- Ru5Mo3 (space group P-6m2), (11-20) surface, 6.8 Å film: GGA-PBEsol work function Φ 4.3 eV
- SnInNi2 (space group Pmm2), V(In)⁰ defect (next to 2 In, 6 Ni and 1 Sn), 24-atom cell: r2SCAN meta-GGA average outward displacement of the defect's nearest neighbors -0.052 angstrom, greatest distance moved by any host atom 0.297 angstrom
- Sc4C2F3, P(C) defect in a sheet, 1 in 8: r2SCAN+D3(BJ)-ATM DOS within ~0.4 eV of EF 0.299 states/eV per atom
- RhNbBaAs2 (space group I-4m2), (100) surface, 8.2 Å film: r2SCAN meta-GGA work function Φ 3.8 eV
- K3Cu2O4 (space group Cmcm), neutral K vacancy (6-fold site), 36-atom cell: PBEsol+DMFT highest long-lived on-site d-electron moment in the paramagnetic (PM) phase 0.758 Bohr magnetons, largest instantaneous d-electron local moment 0.903 Bohr magnetons
- Sr2CN2F2 (space group P-3m1), (11-20) surface, 6.0 Å film: r2SCAN meta-GGA conduction band minimum below the vacuum level 0.8 eV
- VCrCsCl6 (space group P312), v(Cl)⁰ defect, 27-atom cell, from the pure elements: WC (remark: doubtful: it includes the strain energy of another functional's geometry) E_form 3.0 eV
- CoMn5 (space group Cmmm): GGA-PBEsol (remark: doubtful; without LO-TO splitting) highest-frequency Γ mode without LO–TO splitting 292 cm^-1
- Al2Ag4La (space group I4/mmm), (100) surface, 7.0 Å film: MACE-MPA-0 (machine-learned potential) surface formation energy 0.9 J/m²
- LaH2I (space group R-3m), atomically thin sheet, 1 layer: SevenNet-0+D3(BJ) (machine-learned potential) formation energy -1.1 eV atom⁻¹
- Ag2Au4Ca (space group I4/mmm): rev-vdW-DF2 (remark: doubtful: it includes the strain energy of another functional's geometry) formation energy -0.4 eV atom⁻¹
- ZnZr6N (space group P-1), Hf(Zr) defect (13-fold site), 1 in 18: r2SCAN meta-GGA DOS within ~0.4 eV of EF 0.764 states/eV per atom
- LiZrSe2, (11-20) film, about 11 Å thick, with S for the outermost Se: GGA-PBEsol DOS within ~0.2 eV of EF 0.385 states/eV per atom
- Hf6PdIn2 (space group P-62m), neutral H interstitial, 27-atom cell, from the pure elements: HSE06 hybrid DFT (remark: doubtful: it includes the strain energy of another functional's geometry) E_form -0.8 eV
- Sn2Pb8S8TeSe (space group Amm2): HSE06 hybrid DFT (remark: doubtful: the cell and its end members may not have kept one structure) excess enthalpy over a mechanical mixture of I4mm Pb4SnS4Se and I4mm Pb4SnS4Te 5.658 meV/atom
- CoLaPoO6 (space group P312), (11-20) surface, 5.2 Å film: vdW-DF2 highest spin moment of any atom 1.185 Bohr magnetons
- Sn2Cu4AgPd (space group Pm), Sn(Cu)⁰ defect (site 1 of 4), 32-atom cell: GGA-PBEsol DOS within ~0.4 eV of EF 0.280 states/eV per atom
- Cd4Zn2S3Te3 (space group P3m1), neutral O interstitial, 36-atom cell, from the pure elements: GGA-PBEsol E_form -0.3 eV
- Bi2InAlSc8N4 (space group Imm2): PET-OMAD-S (machine-learned potential) polycrystalline transverse sound velocity 3.179 km/s, θD from the mean sound velocity 411.1 K
- RuPdF6 (space group R-3), Fe(Ru) defect, 1 in 4: GGA-PBEsol ΔE_sub -1.8 eV
- PdSe (space group P42/m), Fe substituting for Pd (site 2 of 3), 1 in 16: GGA-PBEsol lattice constant a 6.690 angstrom, cell length c 6.930 angstrom, average nearest-neighbor distance at the 4-coordinate dopant site 2.375 angstrom, relative change in mean atomic volume -0.450 %
- Hf8C3As2N3 (space group P-3m1): PET-MAD-S 1.6 (machine-learned potential) elastic modulus C44 173.8 GPa, ν_VRH 0.208
- NbCu3S2Te2 (space group Cmm2), Nb(i)⁰ defect, 32-atom cell: r2SCAN meta-GGA total magnetization of the cell 1 Bohr magnetons, highest spin moment of any atom 0.451 Bohr magnetons
- GaIn8Mg6 (space group R-3), (0001) surface, 12.2 Å film: OFR2 (remark: doubtful) DOS within ~0.2 eV of EF 0.355 states/eV per atom
- Sn2Ni4Sr4Si3Ge3 (space group Cm): r2SCAN meta-GGA density 5.762 g cm⁻³, average nearest-neighbor distance 2.595 angstrom, lattice constant a 8.852 angstrom, unit-cell parameter b 8.442 angstrom, cell length c 8.956 angstrom, β angle of the conventional unit cell 104.4 °
- TiNbCAs (space group P-6m2): GGA-PBEsol mean atomic volume 13 Å^3/atom
- ZrHf3SSe7 (space group P3m1), Te(Se) defect (site 7 of 7), 1 in 21: r2SCAN+D3(BJ) calculated maximum gap around the Fermi energy 0.393 eV, calculated HOMO-LUMO energy gap ΔEHL 0.393 eV
- V4Au2CN (space group P-3m1), (10-10) surface, 12.6 Å film: HSE06 hybrid DFT (remark: doubtful: it includes the strain energy of another functional's geometry) surface formation energy 2.5 J/m²
- Ga3RuSc3Ge2 (space group P31m), Ga(Ge)⁰ defect, 54-atom cell, from the pure elements: GGA-PBEsol E_form 0.3 eV
- CaY2O4 (space group Cmcm), V substituting for Y, 1 in 8: GGA-PBEsol calculated HOMO-LUMO energy gap ΔEHL 0.219 eV
- Al5Ni2La (space group Immm), (010) surface, 14.0 Å film: SG4 DOS within ~0.2 eV of EF 0.434 states/eV per atom
- Ga4NP2Sb (space group P3m1), (11-20) surface, 7.6 Å film: SOGGA calculated smallest direct gap 0.768 eV